{"compound": "Ga2CaS4", "space_group": "Fddd", "system": "Ga_S, Wyck. 32h, x/a = 0.0, y/b = 0.34, z/c = 0.5, allowed chemical potentials that minimize the defect's E_f", "method": "r2SCAN with HSE06 band edges", "remark": "further charges may be stable", "formation energy at the VBM for charge state -3 [eV]": 12.63}